First-principles data

Task: estimate the HSEsol result for the (11-20) surface of SrYAu2Zn2 in P-3m1 (4.5 Å film) (remark: doubtful: it includes the strain energy of another functional's geometry).
Answer: E_surf 1.09 J/m²

Q: What does WC give for the (10-10) facet of trigonal Cs2SrMnBr6 in No. 164 (film thickness 13.3 Å) (remark: doubtful: it includes the strain energy of another functional's geometry)?
A: The E_surf is 0.08 J/m².

Q: What does DFT (r2SCAN) give for tetragonal Ti5RhPd4 in No. 123?
A: The formation energy is -0.58 eV/atom.

Q: What does DFT (r2SCAN) give for a B(C)⁰ center (site 2 of 2) in tetragonal LaYBC2 in No. 107 (25 atoms per supercell, pure elements as reference)?
A: The defect formation enthalpy ΔH_f is 0.49 eV.

Q: What does hybrid DFT (HSE06) give for a (110) film of Ba2ZnIn (about 14 Å thick, with Sr for the outermost Ba)?
A: The theoretical bandgap energy is 0.00 eV.

Task: estimate the DFT (LDA) result for the (100) facet of tetragonal dihafnium silicide in No. 140 (film thickness 6.5 Å) (remark: doubtful: it includes the strain energy of another functional's geometry).
Answer: E_surf 3.01 J/m²

Task: estimate the DFT (LDA) result for a V(Te)⁰ center (site 2 of 4) in a sheet of WMo3Se4Te4 (72 atoms per supercell) (remark: doubtful).
Answer: conduction band minimum below the vacuum level 4.76 eV

Q: What does sX-LDA give for the (11-20) surface of Sr2Au2PAs in P-6m2 (4.4 Å film)?
A: The IP is 4.04 eV.